DFT results

formula; system; functional; remark; result
clean W(110) surface; "bis(acetylacetonato)dioxomolybdenum adsorbed on a full inhibitor layer of (dimethylamino)trimethylsilane (bound by SiMe3(NMe2) → SiC5H14N* + ½ H2; 2.0 per nm²), surface cell area 1.48 nm²"; transition-state theory on optB88-vdW//r2SCAN+rVV10; "not checked against measurements; the inhibitors move aside, over an unknown barrier; with estimated vibrations"; "Arrhenius activation energy of molecular desorption (250 °C) 2.63 eV; log10 of the rate constant of molecular desorption in s⁻¹ (150 °C) -8.5; log10 of the rate constant of molecular desorption in s⁻¹ (250 °C) -2.5; log10 of the rate constant of molecular desorption in s⁻¹ (350 °C) 1.6"
NH2/H-terminated Si(100)-(2×1) (one of each per dimer, all NH2 on the same side of the dimer row); methoxo(methyl)bis(methylcyclopentadienyl)hafnium adsorbed, surface cell area 1.18 nm²; transition-state theory on optB88-vdW//r2SCAN+rVV10; "not checked against measurements; crowded by its periodic images"; "Arrhenius activation energy of molecular desorption (250 °C) 0.91 eV; log10 of the rate constant of molecular desorption in s⁻¹ (150 °C) 8.6; log10 of the rate constant of molecular desorption in s⁻¹ (250 °C) 10.7; log10 of the rate constant of molecular desorption in s⁻¹ (350 °C) 12.1; log10 of the rate constant of molecular desorption in s⁻¹ (450 °C) 13.1"